{"formula": "Rh₄Ni₅", "sg": "I4/mmm, tetragonal", "xc": "PET-OMat-S (machine-learned potential)", "bulk modulus [GPa]": 203}
{"formula": "Ga₆N₄PAs", "sg": "P3m1, trigonal", "xc": "N12", "bulk modulus [GPa]": 123}
{"formula": "V6MnCo", "sg": "Cmmm", "case": "Cmmm order", "xc": "MACE-MPA-0 (machine-learned potential)", "bulk modulus [GPa]": 205}
{"formula": "Ba₅Mg", "sg": "P4/mmm, tetragonal", "xc": "HISS", "bulk modulus [GPa]": 10}
{"formula": "Rh₂CoGe", "sg": "I4/mmm, tetragonal", "xc": "PBEsol", "bulk modulus [GPa]": 236}
{"formula": "potassium hexafluorotantalate(V)", "sg": "P4₂/mcm, tetragonal", "xc": "r2SCAN", "bulk modulus [GPa]": 22}
{"formula": "NbNiAs", "sg": "P6̄2m, hexagonal", "xc": "LDA", "bulk modulus [GPa]": 218}
{"formula": "Ni2GeO4", "sg": "Fd-3m", "xc": "PBEsol", "bulk modulus [GPa]": 206, "lab value": "bulk modulus = 203 GPa"}
{"formula": "Pb₃Sn₃S₄Se₂", "sg": "P3m1, trigonal", "xc": "PBEsol", "bulk modulus [GPa]": 58}
{"formula": "ordered LuAs₀.₅Sb₀.₅", "sg": "R3̄m, rhombohedral", "xc": "SevenNet-l3i5 (machine-learned potential)", "bulk modulus [GPa]": 72}
{"formula": "AuSnSb", "sg": "P3m1", "xc": "SevenNet-l3i5 (machine-learned potential)", "bulk modulus [GPa]": 55}
{"formula": "ordered Mg₀.₅Cd₀.₂₅Hg₀.₂₅Te", "sg": "I4̄, tetragonal", "xc": "PET-OMat-S (machine-learned potential)", "bulk modulus [GPa]": 36}